Calculated properties

Ca4SiN4 in P2_1/c, #14, Ca self-interstitial, in the growth that favours it most by r2SCAN with HSE06 band edges (remark: further charges may be stable) -> formation energy with Fermi level at valence band top (charge +2) -0.44 eV
magnesium cadmium telluride (MgCd3Te4) in Amm2, #38, Cd self-interstitial, in the growth that favours it most by r2SCAN+rVV10 with HSE06 band edges (remark: further charges may be stable) -> formation energy with Fermi level at valence band top (charge +2) -0.97 eV, formation energy with Fermi level at valence band top (charge +1) 0.64 eV, formation energy with Fermi level at valence band top (charge 0) 1.99 eV
Tb3ONSe2 in C2/m, #12, F on the O site, in the growth that favours it most by r2SCAN with HSE06 band edges (remark: further charges may be stable) -> formation energy with Fermi level at valence band top (charge 0) 0.42 eV
cesium silver oxide (CsAgO) in I4/mmm, #139, Cs self-interstitial, in the growth that favours it most by r2SCAN+rVV10 with HSE06 band edges -> formation energy with Fermi level at valence band top (charge +1) -0.31 eV
Sb2TeSe2 in R3m, #160, Mn on the Sb site, site 3a at 0 0 0.21, in the growth that favours it most by r2SCAN+rVV10 with HSE06 band edges (remark: further charges may be stable) -> formation energy with Fermi level at valence band top (charge -1) 0.25 eV
phenacite-type Ge3N4, S on the N site, site 6h at 0.33 0.3 0.25, in equilibrium with the phases into which the crystal would decompose by r2SCAN with HSE06 band edges (remark: further charges may be stable) -> formation energy with Fermi level at valence band top (charge +1) 0.08 eV
Ge(TeO3)2 in P2_1/c, #14, Cr on the Te site, in the growth that favours it most by r2SCAN with HSE06 band edges -> formation energy with Fermi level at valence band top (charge +2) -0.57 eV, formation energy with Fermi level at valence band top (charge +1) 0.67 eV
Ba2OTe in P4/nmm, #129, Cl on the O site, in the growth that favours it most by r2SCAN+rVV10 with HSE06 band edges (remark: further charges may be stable) -> formation energy with Fermi level at valence band top (charge +1) -1.77 eV, formation energy with Fermi level at valence band top (charge 0) 0.81 eV
fergusonite LuNbO4 in C2/c, #15, Ni on the Nb site, in the growth that favours it most by r2SCAN with HSE06 band edges (remark: further charges may be stable) -> formation energy with Fermi level at valence band top (charge -3) 10.07 eV
zirconium titanium oxide (Zr5Ti7O24) in Pc, #7, vanadium on the Zr site, site 2a at 0 0.08 0, in the growth that favours it most by r2SCAN with HSE06 band edges (remark: further charges may be stable; Its formation energy is below zero at every Fermi level, so either the crystal takes up this defect in bulk, or a competing phase that would limit it isn't listed) -> formation energy with Fermi level at valence band top (charge +1) -3.11 eV, formation energy with Fermi level at valence band top (charge 0) -0.23 eV, formation energy with Fermi level at valence band top (charge -1) 3.21 eV, formation energy with Fermi level at valence band top (charge -2) 7.43 eV, formation energy with Fermi level at valence band top (charge -3) 13.13 eV
SrHfSi3O9 in P-6c2, Si on Hf's site, in the growth that favours it most by r2SCAN with HSE06 band edges -> formation energy with Fermi level at valence band top (charge +1) 0.18 eV, formation energy with Fermi level at valence band top (charge 0) 1.37 eV, formation energy with Fermi level at valence band top (charge -2) 15.03 eV
In3GaO6 in Ia-3, Co on Ga's site, in the growth that favours it most by r2SCAN with HSE06 band edges -> formation energy with Fermi level at valence band top (charge +1) -0.82 eV
alpha-Al2O3, B on the Al site, in the growth that favours it most by r2SCAN with HSE06 band edges -> formation energy with Fermi level at valence band top (charge +3) 0.43 eV, formation energy with Fermi level at valence band top (charge +2) 0.88 eV, formation energy with Fermi level at valence band top (charge +1) 0.19 eV
magnesium cadmium oxide (MgCdO2) in R3m, #160, O monovacancy, site 3a at 0 0 0.89, in the growth that favours it most by r2SCAN with HSE06 band edges (remark: further charges may be stable) -> formation energy with Fermi level at valence band top (charge 0) 0.12 eV
barium vanadium nitride (Ba2VN3) in Cmce, #64, N monovacancy, site 8f at 0 0.1 0.37, in the growth that favours it most by r2SCAN with HSE06 band edges (remark: further charges may be stable) -> formation energy with Fermi level at valence band top (charge 0) 1.05 eV
tetragonal GeO2, Ge monovacancy, in the growth that favours it most by r2SCAN with HSE06 band edges -> formation energy with Fermi level at valence band top (charge 0) 8.79 eV, formation energy with Fermi level at valence band top (charge -3) 13.98 eV, formation energy with Fermi level at valence band top (charge -4) 16.48 eV
rubidium thorium fluoride (Rb2ThF6) in P-62m, #189, Rb self-interstitial, in the growth that favours it most by r2SCAN with HSE06 band edges (remark: further charges may be stable) -> formation energy with Fermi level at valence band top (charge 0) 1.74 eV
zirconium titanium oxide (ZrTiO4) in P2/c, #13, Ti on the Zr site, in the growth that favours it most by r2SCAN with HSE06 band edges -> formation energy with Fermi level at valence band top (charge 0) 0.97 eV
cadmium zinc selenide (CdZnSe2) in Pmn2_1, #31, Mn on the Zn site, in the growth that favours it most by r2SCAN+rVV10 with HSE06 band edges (remark: further charges may be stable) -> formation energy with Fermi level at valence band top (charge +2) 0.74 eV, formation energy with Fermi level at valence band top (charge +1) 0.28 eV, formation energy with Fermi level at valence band top (charge 0) 0.04 eV
Ag2CuAsO4 in P1, #1, Mg on the Cu site, in the growth that favours it most by r2SCAN with HSE06 band edges (remark: further charges may be stable) -> formation energy with Fermi level at valence band top (charge +1) 0.07 eV
sillenite Bi12TiO20, O self-interstitial, in the growth that favours it most by r2SCAN with HSE06 band edges (remark: further charges may be stable) -> formation energy with Fermi level at valence band top (charge +2) 0.12 eV
rhombohedral In2O3, Sn on the In site, in the growth that favours it most by r2SCAN with HSE06 band edges (remark: further charges may be stable; Its formation energy is below zero at every Fermi level, so either the crystal takes up this defect in bulk, or a competing phase that would limit it isn't listed) -> formation energy with Fermi level at valence band top (charge +1) -3.15 eV, formation energy with Fermi level at valence band top (charge 0) -0.43 eV
yttrium tungsten nitride (YWN3) in C2/c, #15, C on the N site, site 8f at 0.14 0.5 0.44, in the growth that favours it most by r2SCAN with HSE06 band edges (remark: further charges may be stable) -> formation energy with Fermi level at valence band top (charge +2) 0.28 eV
Zr2ON2 in P1, interstitial Zr, in the growth that favours it most by r2SCAN with HSE06 band edges -> formation energy with Fermi level at valence band top (charge +3) 0.36 eV